First-principles data

DFT (PBEsol) run on InGa4AlSb6 in P2, neutral In_Ga (site 2 of 2), 24-site supercell, all Δμ = 0 relative to the elemental phases finished: E_form = 0.18 eV
SG4 run on Zr3Ti3CoSe2 in P31m finished: DOS within ~0.4 eV of EF = 0.857 states/eV per atom